Crystal  Space group  System  Method  Result
ordered Hf₀.₂₅Zr₀.₂₅Ti₀.₅N  #160  -  PET-OMAD-S (machine-learned potential)  GH 148.1 GPa; Hill-averaged Young's modulus 371.8 GPa; stiffness matrix element C11 440.1 GPa; stiffness matrix element C12 135.6 GPa; stiffness matrix element C13 183.9 GPa; stiffness matrix element C33 393.2 GPa
BiSbSe₂I₂  #31  -2.25% (010) biaxial strain  PBE+D3(BJ)  length of lattice vector a 4.058 Å; b 8.773 Å; unit cell dimension c 10.25 Å; mass density 6.756 g/cc; nearest-neighbor distance averaged over all atoms 2.868 Å; min. Sb–1NN distance 2.644 Å